DFT results

We ran PBE+D3(BJ) on orthorhombic AlBNAs (Pmm2) (on the lattice of AlBNP) and found that its electronic density of states near the Fermi level (within about 0.2 eV) is 0.166 states/eV per atom and its average v$_F$ is 8.695 10⁵ m/s.